## a-SiO₂ carrying 1.4 free OH nm⁻², ligand transfer O* + SOF2 → O-SOF* + F*, which hands F to a top Si atom (originally bonded to 4 O), periodic surface cell, 1.45 nm² in area
ωB97M-V//r2SCAN+rVV10 with a CCSD(T) cluster correction results
remark: not checked against measurements; one patch of a glass that a learned potential made; the site is in a strained three-membered ring; the surface is metastable, as it has a lower form
reactant adsorption energy before reaction (negative means binding): -0.48 eV
reaction energy from the separated reactants to the product: -1.94 eV

## β-Si₃N₄(0001) with F and NH coverages of 6.0 and 6.0 nm⁻², etch step (*N)2(*NH)SiF + FNO(g) → (*N)2SiF2 + *NH(NO) (FNO breaking the Si-N back bond (to *NH)), simulation box with 1.50 nm² in-plane area
HSE06-D3(BJ)//r2SCAN+rVV10 with a CCSD(T) cluster correction results
remark: not checked against measurements
E_ads of the reactant (negative if bound): -0.28 eV
reaction energy from separated reactants to product: 0.80 eV

## Si(100)-(2×1), with one Br on each dimer atom, etch step (*Si)2(*SiBr)SiBr + Cl(g) → (*Si)2SiBrCl + *SiBr• (Cl• breaking the Si-Si dimer bond), 1.18 nm² cell
HSE06-D3(BJ)//r2SCAN+rVV10 results
remark: not checked against measurements; without the halogen atom's spin-orbit coupling
reactant adsorption energy before reaction (negative means binding): -0.40 eV
reaction energy from the separated reactants to the product: -1.12 eV
reaction energy from the separated reactants to the product, at the best site found: -1.27 eV

## Ge(111) with each top-layer Ge atom bearing one H, reaction Ge-H* + ZnEt2 → Ge-ZnEt* + C2H6 (ligand exchange on a hydrogen-ended surface), slab model with a 1.25 nm² lateral cell
ωB97M-V//r2SCAN+rVV10 with a CCSD(T) cluster correction results
remark: not checked against measurements
reactant adsorption energy (negative if bound): -0.47 eV
reaction energy from separated reactants to separated products: -1.24 eV
energy change from separated reactants to products still adsorbed on the surface: -1.51 eV
ΔE_des of the gaseous product: 0.27 eV

## hydroxylated (001) surface of monoclinic HfO₂, bearing 7.6 bridging OH groups per square nanometre, reaction O-H* + Ta(NMe2)5 → O-Ta(NMe2)4* + HNMe2 (first ligand exchange), slab model with a 1.06 nm² lateral cell
rev-vdW-DF2//r2SCAN+rVV10 results
remark: not checked against measurements
reactant adsorption energy (negative if bound): -0.91 eV
reaction energy from separated reactants to separated products: -0.68 eV
energy change from the separated reactants to the separated products, at the energetically preferred site found: -1.17 eV
energy change from separated reactants to products still adsorbed on the surface: -0.77 eV
ΔE_des of the gaseous product: 0.09 eV

## clean rutile SnO₂(110) surface, etch step Br2(g) → Br (on 1 O) + Br (on 1 Sn) (Br2 breaking its Br-Br bond), simulation box with 1.29 nm² in-plane area
rev-vdW-DF2//r2SCAN+rVV10 results
remark: not checked against measurements; sensitive to the slab's thickness
E_ads of the reactant (negative if bound): -1.02 eV
reaction energy from separated reactants to product: -0.97 eV